{"formula": "antiferrodistortive strontium titanate", "case": "Ti-site vacancy, charge -3, spin 1/2, about C1 symmetry, nucleus: Sr with 12 O at 2.60 to 3.05 Å, 3.05 Å from the atom with the most spin, mean of 2 alike", "xc": "DFT-HSE06", "remark": "this charge is never the stable one; some of the distortion may be the host's own", "C_Q(⁸⁷Sr) [MHz]": 19.1, "EFG asymmetry parameter η": 0.51, "net unpaired spin inside the atomic Voronoi polyhedron [electrons]": 0.000, "spin-up minus spin-down s occupation in the atom's PAW sphere [electrons]": -0.001}